Simulation summary

Within MACE-MPA-0 (machine-learned potential), a neutral Mg-site vacancy in cubic magnesium silicide (Si-rich limit, 24-atom supercell) is found to have a formation energy of 1.12 eV.

Within GGA-PBE, neutral interstitial H in rhombohedral TiSi3C4 (space group R3m) (32-atom host supercell, chemical potentials taken from the elemental phases) (remark: doubtful: it includes the strain energy of another functional's geometry) is found to have a formation energy of 0.81 eV.

A neutral S-site vacancy (site 8 of 8) in trigonal Zn7CdS8 (space group P3m1) (48-atom host supercell, chemical potentials taken from the elemental phases) was studied in PET-OMAD-S (machine-learned potential), where its formation energy equals 3.20 eV.

Within SevenNet-l3i5 (machine-learned potential), a neutral Sn vacancy (site 1 of 2) in Ag5CuSn2 (space group Pmm2) (32-atom cell, from the pure elements) is found to have a formation energy of 1.01 eV.

Within GGA-PBEsol, neutral interstitial Li in cubic gallium(III) nitride (N-rich limit, 32-atom supercell) is found to have a formation energy of 1.81 eV.

A neutral Ge-site vacancy (site 4 of 4) in trigonal Ge4SnC3 (space group P3m1) (32-atom host supercell, chemical potentials taken from the elemental phases) was studied in SevenNet-0 (machine-learned potential), where its formation energy equals 0.35 eV.

A neutral Ta vacancy (10-fold site) in Ta3TiSi8 (space group C222) (24-atom cell, from the pure elements) was studied in GGA-PBEsol, where its formation energy equals 3.18 eV.

A neutral Zr-site vacancy in cubic ZnNi4Zr (space group F-43m) (24-atom host supercell, chemical potentials taken from the elemental phases) was studied in PET-MAD-S 1.6 (machine-learned potential), where its formation energy equals 4.57 eV.

A neutral K-site vacancy in hexagonal Mo3KSe3 (space group P6_3/m) (28-atom host supercell, chemical potentials taken from the elemental phases) was studied in LDA (remark: doubtful), where its formation energy equals 1.84 eV.

Neutral interstitial C in hexagonal Cu4Hf3Ge2 (space group P-62m) (27-atom host supercell, chemical potentials taken from the elemental phases) was studied in LAK (remark: doubtful: it includes the strain energy of another functional's geometry), where its formation energy equals 1.01 eV.

A neutral N-on-Br antisite in ZnN4H8Br2 (space group C2/m) (30-atom cell, from the pure elements) was studied in r²SCAN, where its formation energy equals 5.82 eV.

A neutral Ni-on-Ge antisite (8-fold site) in monoclinic NiPtGeSi (space group Pm) (32-atom host supercell, chemical potentials taken from the elemental phases) was studied in MACE-MPA-0 (machine-learned potential), where its formation energy equals 0.84 eV.

A neutral W-site vacancy in monoclinic W2TaSi6 (space group C2/m) (27-atom host supercell, chemical potentials taken from the elemental phases) was studied in MACE-MPA-0 (machine-learned potential), where its formation energy equals 3.00 eV.

A neutral Ta self-interstitial in monoclinic NbTa5N3 (space group Cm) (27-atom host supercell, chemical potentials taken from the elemental phases) was studied in MACE-MPA-0 (machine-learned potential), where its formation energy equals 7.34 eV.

A neutral Te-on-S antisite in orthorhombic Pb3SnSSe2Te (space group Pmmm) (32-atom host supercell, chemical potentials taken from the elemental phases) was studied in MACE-MPA-0 (machine-learned potential), where its formation energy equals 0.51 eV.

Within LAK, a neutral Si-site vacancy (next to 4 C) in trigonal GeSi3C3Sn (space group P3m1) (32-atom host supercell, chemical potentials taken from the elemental phases) (remark: doubtful: it includes the strain energy of another functional's geometry) is found to have a formation energy of 3.77 eV.

Within PBE+D3(BJ), neutral interstitial H in cubic perovskite rubidium zinc fluoride (35-atom host supercell, chemical potentials taken from the elemental phases) (remark: doubtful: it includes the strain energy of another functional's geometry) is found to have a formation energy of 3.32 eV.

A neutral Ge vacancy (site 1 of 3) in Ge3Si5 (space group P3m1) (32-atom cell, Si-rich) was studied in GGA-PBEsol (remark: doubtful: it includes the strain energy of another functional's geometry), where its formation energy equals 2.61 eV.

A neutral Si vacancy in SnSiC2 (space group P63mc) (32-atom cell, from the pure elements) was studied in GGA-PBE (remark: doubtful: the cell, or its vacuum, may be too small for this result), where its formation energy equals 5.42 eV.

Within GGA-PBEsol, a neutral O interstitial in GaAl3O6 (space group R3) (40-atom cell, from the pure elements) is found to have a formation energy of 3.38 eV.

Within PET-OMat-S+D3(BJ) (machine-learned potential), neutral interstitial Li in rhombohedral antimony(III) telluride (space group R-3m) (Sb-rich limit, 35-atom supercell) is found to have a formation energy of -1.09 eV.

Within SevenNet-0 (machine-learned potential), a neutral Fe-site vacancy (site 2 of 2) in orthorhombic Ni3Pt3Fe2 (space group Pmm2) (32-atom host supercell, chemical potentials taken from the elemental phases) is found to have a formation energy of 1.15 eV.

A neutral N-site vacancy (site 2 of 2) in phenacite-type germanium(IV) nitride (Ge-rich limit, 28-atom supercell) was studied in PET-OMat-S (machine-learned potential), where its formation energy equals 2.17 eV.

A neutral S-on-Te antisite in Li3NbS2Te2 (space group Cmm2) (32-atom cell, from the pure elements) was studied in PET-OMat-S (machine-learned potential), where its formation energy equals -0.99 eV.